Simulation summary

beta-tin (space group I4₁/amd), under 4.5 GPa / PBE+D3(BJ) / lowest optical phonon frequency at Γ (imaginary shown as negative) 46.20 1/cm
trigonal TiCuAl₂ (space group P3m1) / DFT-PBEsol / lowest optical phonon frequency at Γ (imaginary shown as negative) 76.06 1/cm